First-principles data

[rVV10] Sc2Cl2I3Br in P1: V/N = 34.0 Å^3/atom